{"compound": "AlN", "system": "manganese substitutional on aluminum, charge -1, spin 5/2, about C3v symmetry, nucleus: Mn with 4 N at 2.06 to 2.08 Å, part of the defect and with the most spin", "method": "hybrid DFT (HSE06)", "remark": "transition-metal guests' couplings missed their lab check; the orbital term is left out, and may be large", "⁵⁵Mn isotropic hyperfine coupling constant [MHz]": -107, "⁵⁵Mn anisotropic hyperfine coupling b (A∥ = a + 2b) [MHz]": 0.13}
{"compound": "Si", "system": "gold on a lattice site neighboring the manganese interstitial, charge +1, spin 3/2, about C3v symmetry, nucleus: Mn with 9 Si at 2.51 to 2.77 Å and 1 Au at 2.57 Å, part of the defect and with the most spin", "method": "hybrid DFT (HSE06)", "remark": "transition-metal guests' couplings missed their lab check; may be spin-contaminated; sensitive to the k-mesh; the orbital term is left out, and may be large", "⁵⁵Mn isotropic hyperfine coupling constant [MHz]": -79.4, "⁵⁵Mn anisotropic hyperfine coupling b (A∥ = a + 2b) [MHz]": -1.34}
{"compound": "GaN", "system": "manganese substitutional on gallium neighboring a scandium substitutional on gallium, charge +1, spin 3/2, about Cs symmetry, nucleus: Mn with 4 N at 1.85 to 1.96 Å, part of the defect and with the most spin", "method": "r2SCAN on HSE06 geometries", "remark": "transition-metal guests' couplings missed their lab check; the orbital term is left out, and may be large", "⁵⁵Mn isotropic hyperfine coupling constant [MHz]": -69.4, "⁵⁵Mn anisotropic hyperfine coupling b (A∥ = a + 2b) [MHz]": 26.7}